DFT results

crystal; system; theory; remark; result
a 4-atom Mo cluster on bare TiN(111), ending in Ti; unreacted with the surface; GGA-PBEsol; "the same calculation in r2SCAN+rVV10 missed its lab check; includes a change of the slab's own moment; the slab's magnetism may be an artefact"; energy of the heaped or upright form less the flat-lying form 1.34 eV
Si(100)-(2×1), with one H on each dimer atom; "etch step (*Si)Si(OH)3 + OH(g) → *Si• + Si(OH)4(g) (OH• breaking the last Si-Si back bond; once the site has reacted with 2 H2O), 1.18 nm² cell"; r2SCAN+rVV10; -; zero-point vibrational energy correction to the overall reaction energy, separated reactants to separated products 0.12 eV
amorphous oxide with a metal composition of In:Ga:Zn = 5:1:6; "In atom (bonded to 6 O; 3.94 Å from the defect) at an O vacancy holding one H (charge +1; as H on metal; the missing O was bonded to 1 In, 1 Ga and 1 Zn; nearest metals Zn at 1.8 Å, Ga at 2.0 Å, In at 2.7 Å, Zn at 3.3 Å and Zn at 3.4 Å)"; HSE06 on r2SCAN geometries; "such values missed their lab check, which had only other elements; a learned potential made the glass"; ¹¹⁵In quadrupole coupling C_Q (eQV_zz/h) -128 MHz
two-atom system of uncharged Rb and Tc in free space; head-on impact, CM-frame energies, lowest electronic state obtained; scalar-relativistic LDA; not checked against measurements; "r_min(E = 1000 eV) 0.648 angstrom; r_min(E = 3000 eV) 0.4643 angstrom"